{"formula": "Ag2PdO2", "sg": "C2/m", "xc": "DFT-r2SCAN", "bulk-to-shear modulus ratio": 4.64, "speed of longitudinal sound waves [km/s]": 3.89, "speed of sound (transverse waves) [km/s]": 1.59, "average sound speed v_avg [km/s]": 1.80, "characteristic Debye temperature Θ [K]": 225, "theoretical minimum κ_L [W/m-K]": 0.69}
{"formula": "SrRhGe2", "sg": "Cmcm", "xc": "DFT-r2SCAN", "remark": "metallic, and in good metals electrons carry most of the heat", "bulk-to-shear modulus ratio": 2.82, "speed of longitudinal sound waves [km/s]": 4.36, "speed of sound (transverse waves) [km/s]": 2.14, "average sound speed v_avg [km/s]": 2.40, "characteristic Debye temperature Θ [K]": 259, "theoretical minimum κ_L [W/m-K]": 0.63}
{"formula": "Mn3(PO4)2", "sg": "P21/c", "xc": "r²SCAN+U", "bulk-to-shear modulus ratio": 2.34, "speed of longitudinal sound waves [km/s]": 6.15, "speed of sound (transverse waves) [km/s]": 3.21, "average sound speed v_avg [km/s]": 3.59, "characteristic Debye temperature Θ [K]": 462, "theoretical minimum κ_L [W/m-K]": 1.3}
{"formula": "Pd5GaBi", "sg": "P4/mmm", "xc": "DFT-r2SCAN", "remark": "metallic, and in good metals electrons carry most of the heat", "bulk-to-shear modulus ratio": 2.88, "speed of longitudinal sound waves [km/s]": 4.28, "speed of sound (transverse waves) [km/s]": 2.08, "average sound speed v_avg [km/s]": 2.34, "characteristic Debye temperature Θ [K]": 270, "theoretical minimum κ_L [W/m-K]": 0.71}